With PBEsol, we obtain for L12 TiIr3 in Pm-3m (+2% biaxial strain in the (111) plane, other dimensions held) a minimum optical phonon frequency ω_min at the Γ point (imaginary modes negative) of 116.8 1/cm.

With HSE06, we obtain for trigonal copper zirconium phosphide (Cu2ZrP2) in P-3m1, no. 164 (+3% [0001] uniaxial strain) a DOS near E_F (about ±0.2 eV) of 0.099 states/eV per atom, a total energy per atom referenced to zero strain of 8.162 meV atom⁻¹ and a longitudinal stress in uniaxial tension (+) or compression (−) of 5.550 GPa.

Calculations on TiWP in Pmmn with MS-B86bl yield a calculated energy gap of 0.00 eV.

With PBEsol, we obtain for tetragonal ordered SrS0.25Se0.75 in P4/mmm, no. 123 a bulk elastic modulus of 47 GPa.

Calculations on monoclinic Cd2ZnSeTe2 in Cm, no. 8 with r2SCAN yield a cell volume per atom of 30.7 Å^3/atom.

Calculations on orthorhombic zirconium vanadium tungsten nitride (ZrVW2N2) in Amm2, no. 38 with r2SCAN yield a density of 11.69 g/cm³, a nearest-neighbor distance averaged over all atoms of 2.020 angstrom, a unit cell dimension a of 2.991 angstrom, a lattice parameter b of 7.087 angstrom, a unit-cell edge length c of 7.209 angstrom and a mean bond length between the V site and its 3 nearest neighbours of 1.974 angstrom.

With r²SCAN+D3(BJ)-ATM, we obtain for rhombohedral CdGa4P4S in R3m, no. 160 (remark: doubtful) an electron effective mass of 0.16 mₑ.

Calculations on V3Ta2NbC6 in P4mm with r²SCAN+SOC yield a cell volume per atom of 10.2 Å^3/atom.

Calculations on Al2BP3 in Imm2 (+2.25% biaxial strain in the (001) plane, other dimensions held) with DD-r²SCANH yield a calculated minimum direct band gap of 2.063 eV.

Calculations on Cd5S2Se3 in R3m (+0.5% biaxial strain in the (0001) plane) with HSE06 yield a unit cell dimension a of 4.290 angstrom, a unit-cell edge length c of 52.15 angstrom, a density of 5.172 g/cm³, a nearest-neighbor distance averaged over all atoms of 2.602 angstrom, a minimum first-shell distance around Cd of 2.550 angstrom and a longest Cd–X distance (X = first-shell neighbor) of 2.663 angstrom.

Calculations on VMn3Ge2C2 in P3m1 with PBEsol yield a calculated energy gap of 0.00 eV.

With SevenNet-0 (machine-learned potential), we obtain for hexagonal calcium molybdenum boride (CaMoB4) in P6/mmm, no. 191 (remark: without LO-TO splitting) an ω_max(Γ) of 706 1/cm.